crystal, space group, method, result
Tl2Mg3Br8, C2/m, r2SCAN+rVV10, average atomic basin volume of thallium from Bader analysis 33.3 Å3; average atomic basin volume of magnesium from Bader analysis 6.0 Å3; average atomic basin volume of bromine from Bader analysis 38.2 Å3
C4H14Al2N2O10P2, P21/c, r2SCAN+rVV10, average atomic basin volume of nitrogen from Bader analysis 10.5 Å3; average atomic basin volume of hydrogen from Bader analysis 4.1 Å3; average atomic basin volume of aluminum from Bader analysis 3.5 Å3; average atomic basin volume of carbon from Bader analysis 7.7 Å3; average atomic basin volume of phosphorus from Bader analysis 2.7 Å3; average atomic basin volume of oxygen from Bader analysis 15.9 Å3
YIrP, I41md, r²SCAN, average atomic basin volume of yttrium from Bader analysis 14.3 Å3; average atomic basin volume of iridium from Bader analysis 23.2 Å3; average atomic basin volume of phosphorus from Bader analysis 18.4 Å3
YSc2As3, P-3m1, r²SCAN, average atomic basin volume of yttrium from Bader analysis 15.2 Å3; average atomic basin volume of scandium from Bader analysis 11.2 Å3; average atomic basin volume of arsenic from Bader analysis 31.2 Å3